Simulation summary

[PET-OMAD-S (machine-learned potential)] SrMgPt2Si2 [No. 164]: bulk modulus B = 93 GPa
[HSE06+BSE] strontium orthogermanate (Sr2GeO4) [No. 139], -1% equibiaxial strain in (001): real part of the complex refractive index at 589 nm with excitonic effects = 2.037
[LDA] Tl2SiCl6 [Fm-3m]: me* = 0.42 m0
[r2SCAN] Hf3ScTi4As4 [No. 107]: E_f = -1.04 eV atom⁻¹
[r2SCAN] tetragonal cesium azide: static dielectric constant ε0 = 5.7
[MN12-SX] CaAgAsO4 [No. 63]: calculated electronic band gap = 3.07 eV
[LDA] InBiCl6 [No. 149]: volume = 27.4 Å³ per atom
[PBEsol] In2SnGeSe4 [No. 10]: electronic DOS in a window of about ±0.2 eV centered on the Fermi energy = 0.438 states/eV per atom, modulus of rigidity (Hill average) = 20.45 GPa, modulus of elasticity (Hill average) = 55.05 GPa, isotropic Poisson ratio (VRH) = 0.346, vL (polycrystal) = 3.709 km/s, transverse elastic wave velocity in the polycrystal = 1.800 km/s
[PBEsol] Sc4PdHg [No. 123]: E_f = -0.44 eV atom⁻¹
[PBEsol on HSE06 bands + SOC] GaAlP2 [No. 160], +1.5% equibiaxial strain in (0001): spherically averaged electron mobility μn (300 K) = 271.8 cm²/(V s), mean μe in the strained plane at room temperature = 298.7 cm²/(V s), mobility of electrons along the normal to the strained plane at room temperature = 218.0 cm²/(V s), mean mobility of holes parallel to the strained plane at room temperature = 91.79 cm²/(V s)
[HSE06] lead bismuth oxyiodide (PbBiO2I) [No. 107]: E_f = -1.12 eV atom⁻¹
[DD-r²SCANH+SOC] HPbSeCl [C2/m], +3% biaxial strain in the (001) plane, other dimensions held: calculated lowest direct band-gap energy E_dir = 2.900 eV
[LDA] Cs2PbBr2At2 [I4/mmm], at 1.5 GPa: calculated electronic band gap = 1.64 eV
[PBEsol on HSE06 bands + SOC] zinc-blende CdS [F-43m], -0.5% uniaxial strain along [001]: spherically averaged electron mobility μn (300 K) = 417.9 cm²/(V s), electron mobility μe in the loading direction at room temperature = 416.8 cm²/(V s), electron mobility μe at room temperature averaged over directions normal to the stress axis = 418.5 cm²/(V s), Tr(μh)/3 at room temperature = 29.93 cm²/(V s), longitudinal hole mobility μh (along the stress, T = 300 K) = 31.17 cm²/(V s), average hole mobility perpendicular to the stress at room temperature = 29.30 cm²/(V s) [experimental value: unstrained CdS (sphalerite, F-43m): electron mobility 20 cm²/(V s); unstrained CdS (wurtzite, P63mc): hole mobility 50 cm²/(V s) (300 K)]
[MACE-MPA-0 (machine-learned potential)] strontium hafnate (SrHfO3) [No. 63]: E_f = -3.44 eV atom⁻¹ [experimental value: SrHfO3 (monoclinic): formation enthalpy -1783.6 kJ/mol (298 K)]
[r2SCAN] SrScInSnO6 [R3]: calculated electronic band gap = 3.15 eV
[WC] TlMgBiBr6 [No. 149] (remark: doubtful): me* = 1.01 m0
[r2SCAN] Hf3Sn [No. 194]: lowest zone-centre optic mode frequency (negative when imaginary) = 45.56 1/cm
[r2SCAN] sodium gallate (NaGaO2) [No. 122]: a = 5.174 Å, c = 7.668 Å, density = 4.036 g/cm3, average nearest-neighbor distance = 1.968 Å, minimum distance from Ga to its nearest neighbors = 1.849 Å, largest Ga–ligand distance in the first coordination shell = 1.849 Å [experimental value: NaGaO2 (β-NaFeO2 type, Pna21): density 3.91 g/cm³]
[PET-OMat-S (machine-learned potential)] NiCu4Sn [F-43m]: E_f = 0.08 eV atom⁻¹
[PBEsol] TiMnCoSn [F-43m], +1.5% biaxial strain in the (001) plane: electronic DOS in a window of about ±0.2 eV centered on the Fermi energy = 0.308 states/eV per atom, average band velocity magnitude at EF = 1.533 10⁵ m/s, energy relative to the unstrained structure = 6.743 meV atom⁻¹, direction-averaged in-plane stress σip (positive for tension) = 5.211 GPa
[mBEEF] VPd2 [Immm], -1.6% uniaxial strain along [001]: electronic DOS in a window of about ±0.2 eV centered on the Fermi energy = 0.801 states/eV per atom, average band velocity magnitude at EF = 4.145 10⁵ m/s, energy relative to the unstrained structure = 2.227 meV atom⁻¹, uniaxial stress (tension positive) = -2.722 GPa
[PBEsol] Ag2RuBr6 [No. 225] (remark: not the ground state; without LO-TO splitting): highest-frequency Γ mode without LO–TO splitting = 268 1/cm
[r²SCAN+SOC] SrPd2In [No. 194]: calculated electronic band gap = 0.00 eV